According to PW6B95-D3(BJ)//ωB97X-D3(BJ), the gas-phase reaction Si(OCH3)3(CH2CH2CH3) + Si(OH)(NH2)3 → Si(NH2)3(OSi(OCH3)2(CH2CH2CH3)) + CH3OH (second reactant: a molecular model of a silanol on nitride; surface modeled: silicon nitride) (remark: not checked against measurements) has an enthalpy of activation at 298 K (singlet pathway, from separated reactants) of 70.5 kJ/mol.

At the ωB97M(2)//PBE0-D3(BJ) level, the gas-phase reaction Se(OMe)2 → SeH(OMe) + HCHO (remark: not checked against measurements) shows an enthalpy of activation at 298 K (one step) of 199.7 kJ/mol.

At the CCSD(T)//PBE0-D3(BJ) level, the gas-phase reaction TeH(SH) → Te + H2S (remark: not checked against measurements; the products need a change of spin) shows an enthalpy of activation at 298 K (one step) of 136.3 kJ/mol.

At the ωB97M(2)//PBE0-D3(BJ) level, the gas-phase reaction SnH3I → SnH2 + HI (remark: not checked against measurements) shows an enthalpy of activation at 298 K (one step) of 189.3 kJ/mol.

According to ωB97M-V//ωB97X-D3(BJ), the gas-phase reaction Ru(chd)(CO)2 + Si(NH2)4 → RuH(NHSi(NH2)3)(chd)(CO)2 (second reactant: a molecular model of an amino group; surface modeled: silicon nitride; chd: 1,3-cyclohexadiene) (remark: not checked against measurements) has an enthalpy of activation at 298 K (singlet pathway, from separated reactants) of 75.7 kJ/mol.

At the CCSD(T)//PBE0-D3(BJ) level, the gas-phase reaction Al(CH3CH2CH2CH2)(CH3)2 → Al(C2H5)(CH3)2 + C2H4 (remark: the same calculation in ωB97M-V missed its lab check on main-group barriers) shows an activation enthalpy at 298 K (one step) of 165.2 kJ/mol.

At the PW6B95-D3(BJ)//ωB97X-D3(BJ) level, the protolytic ligand substitution of NbF5(g) with (CH3)3CNH2(g) that produces Nb((CH3)3CNH)F4(g) and releases HF(g) (remark: the same calculation in ωB97M-V missed its lab check on activation energies; the saddle lies below the separated products) shows an enthalpy of activation at 298 K (singlet pathway, from separated reactants) of 31.5 kJ/mol.

According to PW6B95-D3(BJ)//ωB97X-D3(BJ), the gas-phase protolysis WF6 + HI → WF5I + HF (remark: the same calculation in ωB97M-V missed its lab check on activation energies; part of the path wasn't followed, so the barrier may be higher) has an enthalpy of activation at 298 K (singlet pathway, from separated reactants) of 118.3 kJ/mol.

At the ωB97M-V//PBE0-D3(BJ) level, the gas-phase reaction Al(N(CH3)2)2Br → AlH(N(CH3)2)Br + CH3NCH2 (remark: this method missed its lab check on main-group barriers) shows an activation enthalpy at 298 K (one step) of 175.8 kJ/mol.

According to PBE0-D3(BJ)//ωB97X-D3(BJ), the gas-phase silylation ZrCl4 + SiH4 → Zr(SiH3)Cl3 + HCl (remark: not checked against measurements; the saddle lies below the separated products) has an enthalpy of activation at 298 K (singlet pathway, from separated reactants) of 175.2 kJ/mol.

At the ωB97M-V//PBE0-D3(BJ) level, the gas-phase reaction Pt(MeCp)(CH3)3 → Pt(MeCp)(CH3) + C2H6 (remark: this method missed its lab check on main-group barriers) shows an activation enthalpy at 298 K (one step) of 191.5 kJ/mol.

According to r²SCAN-D4//PBE0-D3(BJ), the gas-phase reaction SbH2(OiPr) → SbH2(OH) + propene (remark: not checked against measurements) has an enthalpy of activation at 298 K (one step) of 222.7 kJ/mol.

According to ωB97M-V//ωB97X-D3(BJ), the gas-phase protolysis Pt(acac)2 + HI → Pt(acac)I + Hacac (Hacac: acetylacetone (enol), acac: acetylacetonate) (remark: this method missed its lab check on activation energies) has an enthalpy of activation at 298 K (singlet pathway, from separated reactants) of 88.9 kJ/mol.

According to PBE0-D3(BJ), the gas-phase reaction SiH3(OEt) → SiH3(OH) + C2H4 (remark: not checked against measurements) has an enthalpy of activation at 298 K (one step) of 257.5 kJ/mol and a ΔS‡ (298 K, 1 bar), one step of 8 J/(mol K).

At the PBE0-D3(BJ) level, the gas-phase reaction Be(NEtMe)2 → Be(NHMe)(NEtMe) + C2H4 (remark: not checked against measurements) shows an enthalpy of activation at 298 K (one step) of 288.9 kJ/mol and a ΔS‡ (298 K, 1 bar), one step of 10 J/(mol K).

At the PBE0-D3(BJ) level, the gas-phase reaction Ag(NMe2) → AgH + MeN=CH2 (remark: not checked against measurements) shows an enthalpy of activation at 298 K (one step) of 147.0 kJ/mol and a ΔS‡ (298 K, 1 bar), one step of 8 J/(mol K).

According to PBE0-D3(BJ), the gas-phase reaction PH2(NMe2) → PH3 + MeN=CH2 (remark: not checked against measurements) has an enthalpy of activation at 298 K (one step) of 307.0 kJ/mol and a ΔS‡ (298 K, 1 bar), one step of -4 J/(mol K).

At the ωB97M(2)//PBE0-D3(BJ) level, the gas-phase reaction Ga(acac)3 + HF → GaF(acac)2 + Hacac (acac: acetylacetonato) (remark: not checked against measurements; the barrier from the reactants' complex may be much higher) shows an enthalpy of activation at 298 K (one step, relative to separated reactants) of 63.6 kJ/mol.

According to PW6B95-D3(BJ)//ωB97X-D3(BJ), the gas-phase ligand exchange Cu(acac)2 + SiH2Cl2 → Cu(acac)Cl + SiH2ClOC(CH3)(CHC(CH3)(O)) (acac: acetylacetonate) (remark: not checked against measurements) has an activation enthalpy at 298 K relative to the separated reactants on the doublet surface of 39.6 kJ/mol.

At the PW6B95-D3(BJ)//ωB97X-D3(BJ) level, the gas-phase abstraction Ir(EtCp)(chd) + CH3 → Ir(cyclo[C(CHCH3)CHCHCHCH])(chd) + CH4 (chd: 1,3-cyclohexadiene) (remark: the same calculation in ωB97M-V missed its lab check on activation energies) shows an activation enthalpy at 298 K relative to the separated reactants on the doublet surface of 27.3 kJ/mol.

According to PBE0-D3(BJ), the gas-phase reaction SnH3(NHtBu) → SnH3(NH2) + Me2C=CH2 (remark: not checked against measurements) has an enthalpy of activation at 298 K (one step) of 258.9 kJ/mol and a ΔS‡ (298 K, 1 bar), one step of 2 J/(mol K).

According to RPBE//PBE0-D3(BJ), the gas-phase reaction CH3N(CH3)CH2CHNCH3 → HN(CH3)2 + CH2CHNCH2 (remark: the same calculation in ωB97M-V missed its lab check on main-group barriers) has an activation enthalpy at 298 K (one step) of 279.9 kJ/mol.

According to PBE0-D3(BJ)//ωB97X-D3(BJ) (ωB97X-V for some structures), the gas-phase reaction Ru(cymene) + Si(OH)(NH2)3 → RuH(OSi(NH2)3)(cymene) (second reactant: a molecular model of a silanol on nitride; surface modeled: silicon nitride; cymene: p-cymene) (remark: not checked against measurements; another of the model's groups binds in the highest saddle, which may lie too low) has a Δ‡H at 298 K (triplet PES, referenced to separated reactants) of -20.2 kJ/mol.

At the PBE0-D3(BJ) level, the gas-phase reaction ZrCl3(NHiPr) → ZrCl3(NH2) + propene (remark: not checked against measurements) shows an enthalpy of activation at 298 K (one step) of 278.0 kJ/mol and a ΔS‡ (298 K, 1 bar), one step of 10 J/(mol K).